First-principles data

r2SCAN meta-GGA run on C-type yttrium(III) oxide, migration of the P interstitial, path: the lowest for long-range travel, charge -1 (remark: a rival form or path lies close; not checked against measurements) finished: lowest principal value of the saddle's elastic dipole less the ground state's orientation average (positive if it expands the crystal) = -4.1 eV, middle principal value of the saddle's elastic dipole less the ground state's orientation average (positive if it expands the crystal) = 1.7 eV, highest principal value of the saddle's elastic dipole less the ground state's orientation average (positive if it expands the crystal) = 13.5 eV
DD-PBE0 on HSE06 geometries run on zinc-blende InP (F-43m), Ga on P's site, charge +3, spin 1/2, about Cs symmetry, nucleus: In with 4 P at 2.54 to 2.59 Å, 5.72 Å from the atom with the most spin, mean of 2 alike (remark: this charge is never the stable one; the isotropic part lacks core polarization) finished: isotropic ¹¹⁵In hyperfine coupling a = 53.3 MHz, axial ¹¹⁵In hyperfine coupling b (A∥ = a + 2b) = 9.78 MHz
PBEsol on HSE06 geometries run on 4H-carborundum, B-Si pair (B_C–Si_C), 4H polytype, charge 0, spin 1/2, on the quasi-cubic site of C and the quasi-cubic site of C, about C1 symmetry, nucleus: C with 4 Si at 1.88 to 1.90 Å, 6.15 Å from the atom with the most spin finished: isotropic ¹³C hyperfine coupling a = 11.0 MHz, axial ¹³C hyperfine coupling b (A∥ = a + 2b) = 4.08 MHz, net spin on the atom (in its Voronoi cell) = 0.041 electrons
rev-vdW-DF2//r2SCAN+rVV10 run on GaN(0001) with every top Ga atom capped, three in four by OH and one in four by H2O, reaction O-H* + ZnEt2 → O-ZnEt* + C2H6 (first ligand exchange), 1.05 nm² cell (remark: not checked against measurements; other bonds change too; the polar slab has an unscreened field) finished: reaction energy (from the separated reactants to the separated products) = -2.07 eV, reaction energy (from the separated reactants to the adsorbed products, before desorption) = -2.28 eV, desorption energy of the gaseous product = 0.21 eV
r2SCAN meta-GGA run on a-InZnO (In:Zn = 5:1), O atom (bonded to 3 In and 1 Zn; 3.99 Å from the defect) at interstitial H (charge -1; as H on metal; nearest metals In at 1.9 Å, In at 1.9 Å, In at 3.2 Å, In at 3.2 Å and In at 3.5 Å) (remark: such values missed their lab check; a learned potential made the glass; usually not the lowest form at this charge; includes a lasting rearrangement of the glass; the sign means little, as η is near 1) finished: quadrupole coupling C_Q of ¹⁷O = 0.99 MHz, field-gradient asymmetry η = 0.94
r2SCAN meta-GGA run on a-InGaO (In:Ga = 1:1), Ga atom (with a share of the trapped electrons; neighbours O at 1.85, 1.87 and 1.94 Å; nearest metal Ga at 2.45 Å; 1.4 Å from the defect) at an O vacancy (charge 0; the missing O was bonded to 3 Ga; nearest metals Ga at 1.4 Å, Ga at 1.9 Å, Ga at 2.3 Å, In at 3.4 Å and Ga at 3.7 Å) (remark: not checked against measurements; a learned potential made the glass; with the core hole its sign may differ) finished: initial-state Ga 1s binding-energy shift (relative to its element's mean in the defect-free film) = -0.36 eV, initial-state Ga 1s binding-energy shift (relative to the same atom without the defect) = -0.13 eV
LC-ωPBE-D3(BJ)/SMD//B3LYP-D4 run on neutral aqueous hydrolysis of Si(OH)2F–OSiH3 (a cluster mimicking SiO2) at the Si–O bond, 1 further explicit water, in pure water, associative path (remark: this method missed its lab check; a structure keeps a stray imaginary mode) finished: Gibbs energy of the second intermediate relative to the separated reactants (adduct, 25 °C) = 53.9 kJ/mol
r2SCAN+rVV10 run on a-InGaZnO4 surface at a coverage of 6.9 OH/nm², band of the Mo-O stretch of O bonded to Ga and Mo (mixed with the Ga-O stretch of O bonded to Ga and Mo; bend of OH bonded to two Zn; one mode per cell) at the reacting site before the step O-H* + O-MoO2Cl* → (O)2MoO2* + HCl (earlier: MoO2Cl2 binds at O-H and loses Cl as HCl), 1.2 nm² cell (remark: such values missed their lab check in r2SCAN+rVV10; one small patch, and a learned potential made the glass) finished: harmonic wavenumber = 841 cm-1, harmonic wavenumber with D in place of H = 838 cm-1
HSE06 on r2SCAN+rVV10 geometries run on Hf0.5Zr0.5O2:(La,P) in the polar Pca2₁ phase, on 6.25% and 6.25% of cation sites respectively, stress-free, one quasi-random Hf14Zr14La2P2O64 cell, lowest unconstrained path found for polarization reversal in 32 formula units (remark: the polar phase is strongly distorted; a more distorted form of the stress-free polar phase is lower) finished: calculated band gap (at the transition state) = 5.30 eV
DFT (PBEsol) run on Ga at the Σ3 (111)[1-10] symmetric tilt grain boundary of bcc Mo, one solute atom per 0.69 nm² (remark: only its sign in r2SCAN was checked against measurements) finished: Rice-Wang change in the work of separation per solute atom (negative if embrittling) (solute at its most stable site on either fracture surface) = -0.83 eV
PBEsol + harmonic transition-state theory on rescaled r2SCAN geometries and vibrations run on rhodium aluminide (Pm-3m), migration of the S interstitial, under 1 bar of S2, as if the solution stayed dilute and no compound formed (remark: not checked against measurements; the small cell strains the interstitial, raising its energy; the small cell strains the saddle, raising its energy) finished: log10 of the permeability in atoms/(m s) (100 °C) = -51.9, log10 of the permeability in atoms/(m s) (400 °C) = -21.0, log10 of the permeability in atoms/(m s) (800 °C) = -6.6
optB86b-vdW on r2SCAN geometries run on purple gold (Fm-3m), vacancy-mediated Ta diffusion, on Al's site, paired with a vacancy of Al (remark: the same calculation in r2SCAN missed its lab check) finished: activation energy of diffusion at a fixed vacancy concentration = 1.05 eV
HSE06 hybrid DFT run on baddeleyite (zirconium oxide), Pd-on-Zr substitution, net spin 2 μB at charge +2 and 1 μB at charge +1, in a metastable form at charge +1 (remark: the same atoms are lower as another defect; the host also self-traps holes; such energies were too low in their lab check) finished: vertical photoionization energy (hole release from charge +2) = 1.34 eV
LAK on r2SCAN geometries run on non-crystalline In–Ga–Zn oxide with [In]:[Ga]:[Zn] = 2:2:1, O atom (bonded to 2 In and 1 Ga; 3.21 Å from the defect) at interstitial H (charge -1; as a hydroxyl; nearest metals In at 2.6 Å, Ga at 2.7 Å, In at 2.8 Å, Ga at 2.8 Å and In at 2.8 Å) (remark: such values missed their lab check; a learned potential made the glass; metals trap two of the electrons, and in HSE06 such forms are almost never as stable as charge +1; includes a lasting rearrangement of the glass) finished: quadrupole coupling C_Q of ¹⁷O = 3.91 MHz
PBE0-D3(BJ)/SMD//B3LYP-D4 run on bond-cleaving attack of HF, accompanied by H3PO4, on the Si–N bond of the Si3N4 cluster model Si(NHSiH3)2F-NHSiH3 in water, 3 further explicit waters, etchant at 1 mol/L, its parts already together, associative path (remark: this method missed its lab check; the change with temperature is unreliable; another of the molecules may react from a side branch more easily; rough, as its top isn't a saddle; ωB97M-V's Si-N barriers are far below those from measured etch rates) finished: log10 of the Eyring rate per bond in s⁻¹ (80 °C, 1 mol/L of preassociated etchant) = 5.4
ωB97M-V/SMD//B3LYP-D4 run on second transition state in the aqueous cleavage of the Ti-O bond of TiF3-OSi(OH)3 (a cluster model of a silicate of Ti) by HF2⁻, 3 further explicit waters, etchant at 1 mol/L, a path on which the metal first binds the new group; at this point: Ti-F forms finished: Ti-O Wiberg bond order (bond to the leaving group) = 0.93, intrinsic atomic orbital charge on the central Ti = 1.65 e, intrinsic atomic orbital charge on the leaving O = -0.89 e, Ti-F Wiberg bond order (forming bond) = 0.05